formula  space group  case  theory  remark  result  measured
VFe4AlSi2  R-3m  (11-20) surface, 3.9 Å film  MVS  doubtful  largest atomic spin magnetic moment 2.739 Bohr magnetons  -
CuNi2Ru  P-6m2  (11-20) slab, 5.1-Å-thick slab  r²SCAN  doubtful  electron work function 4.36 eV  -
Ta2Nb  P-3m1  -  GGA-PBEsol  -  elastic constant C13 158.0 GPa; elastic constant C33 285.5 GPa; elastic constant C44 64.22 GPa; VRH Poisson's ratio 0.360; speed of sound (longitudinal, polycrystalline) 4.443 km/s; shear sound speed (polycrystalline) 2.075 km/s  -
CoMn3Si2V2  R3m  neutral Mn vacancy (site 1 of 3), 32-atom supercell, elemental reference states  PET-OMat-S (machine-learned potential)  -  E_f 1.91 eV  -
CV2  P-3m1  Zr incorporated on the vanadium sublattice, 1/18 substitution  HSE  -  N(E) within ~0.4 eV of EF 0.366 states/eV per atom  -
Hf2S2Se4Zr  -  neutral Hf vacancy in a sheet, supercell of 27 atoms  HISS  doubtful: the cell, or its vacuum, may be too small for this result  ionisation energy 6.83 eV  -
Mo2SSeTe2  -  neutral Mo vacancy (next to 1 S, 2 Se and 3 Te) in a sheet, supercell of 36 atoms  LDA  doubtful  electron work function 4.89 eV  -
AlGe16Sn11Te28  Cm  -  HSE  -  calculated energy gap between occupied and unoccupied states 0.000 eV  -
InAlO3  R3  neutral Al vacancy (site 1 of 2), 40-atom cell  HSE  -  calculated largest gap near EF 2.311 eV; calculated energy gap between occupied and unoccupied states 1.085 eV; total spin moment ms of the cell 3 Bohr magnetons; largest atomic spin magnetic moment 0.641 Bohr magnetons  -
Sc3In2Al3N8  R3m  Cd substituting for In (site 2 of 2), 25% Cd  rMS-RPBEl  doubtful  total spin moment ms of the cell 0.435 Bohr magnetons; largest atomic spin magnetic moment 0.327 Bohr magnetons  -
IrYZn  Cmcm  neutral Ir vacancy, supercell of 36 atoms  r²SCAN  -  average nearest-neighbor outward relaxation at the defect site 0.030 Å; largest host-atom relaxation distance 0.101 Å  -
CdS2Se2Zn3  R3m  neutral Cd vacancy, supercell of 32 atoms  vdW-DF-C09  doubtful: the moment doesn't fit the electron count, so bands are partly filled on this k-mesh  calculated largest gap near EF 1.475 eV; calculated energy gap between occupied and unoccupied states 0.000 eV  -
AsCo2Sc5  Fmmm  Pb incorporated on the As sublattice, 1/4 substitution  HSE  -  N(E) within ~0.4 eV of EF 0.611 states/eV per atom  -
La2Pd3InSi4  P-4m2  Cu substituting for Pd (5-fold site), 1 in 12  GGA-PBEsol  -  N(E) within ~0.4 eV of EF 0.331 states/eV per atom  -
Cu3Au-type MnPt3  -  -  HSE  -  N(E) within ~0.4 eV of EF 0.519 states/eV per atom; spin polarization around the Fermi energy 14.44 %; largest atomic spin magnetic moment 4.357 Bohr magnetons  ordered moment 3.64 μB (Cu3Au type, for Mn)
trirutile Bi2MgO6  -  Sb incorporated on the Bi sublattice, 6.25% Sb-doped  LMBJ  -  calculated largest gap near EF 1.379 eV; calculated energy gap between occupied and unoccupied states 1.379 eV  undoped Bi2MgO6 (P42/mnm): optical gap 1.8 eV (diffuse reflectance)
SrZnO2 (strontium zinc oxide)  Pnma  (010) slab, 8.3-Å-thick slab  SevenNet-0 (machine-learned potential)  -  surface energy σ 1.17 J/m²  -
InLa3Mg2  C2/m  Hg incorporated on the In sublattice, 1/4 substitution  HSE  -  N(E) within ~0.4 eV of EF 0.804 states/eV per atom  -
AuCu4Gd  F-43m  neutral Au vacancy, supercell of 24 atoms  r²SCAN  -  N(E) within ~0.4 eV of EF 0.446 states/eV per atom; spin polarization around the Fermi energy -2.05 %; total spin moment ms of the cell 28.89 Bohr magnetons; largest atomic spin magnetic moment 6.833 Bohr magnetons  -
Ti4Cr2C3N3  P3m1  neutral Cr-on-Ti antisite (site 4 of 4), 48-atom cell, from the pure elements  HSE  doubtful: it includes the strain energy of another functional's geometry  E_f 3.18 eV  -
C3Hf2N4Zr5  Cm  -  HSE  -  N(E) within ~0.4 eV of EF 0.184 states/eV per atom  -
AgF2  Pbcn  (010) surface, 10.6 Å film  r²SCAN  -  average nearest-neighbor distance 2.076 Å; height difference between the highest and lowest nuclei in the film 8.962 Å; min. internuclear distance 2.025 Å  -
N4Sc2Zr3  P-3m1  (10-10) slab, 8.3-Å-thick slab  r²SCAN  -  N(E) within ~0.2 eV of EF 0.477 states/eV per atom  -
IrPd2Te6  P-31m  (10-10) slab, 18.5-Å-thick slab  r²SCAN+SOC  doubtful: it includes the strain energy of another functional's geometry  surface energy σ 0.63 J/m²  -
AsIn4P2Sb  P-4m2  Bi incorporated on the Sb sublattice, 1/4 substitution  HSE  -  calculated largest gap near EF 0.326 eV; calculated energy gap between occupied and unoccupied states 0.326 eV  -
Zr2Si (dizirconium silicide)  P-62m  (10-10) slab, 6.3-Å-thick slab  AM05  -  electron work function 3.04 eV  -
Ga3Mg4Pt2  C2/m  -  GGA-PBEsol  -  cell volume per atom 17.6 Å^3/atom  -
Ta3Ru4Al  P4/mmm  (110) surface, 4.3 Å film  r²SCAN+SOC  -  electron work function 4.54 eV  -
SeTe6Zn7  R3m  -  optB88-vdW  -  calculated largest gap near EF 0.735 eV; calculated energy gap between occupied and unoccupied states 0.735 eV  -
CrI3  -  sheet  TPSS  -  largest atomic spin magnetic moment 3.049 Bohr magnetons  -
Ga5InSe3Te3  Cm  free-standing 2D crystal, N = 2 layers  HISS  doubtful  ionisation energy 5.79 eV  -
BaCu2InSe4  I-42m  -  MACE-MPA-0 (machine-learned potential)  -  E_form -0.71 eV per atom  -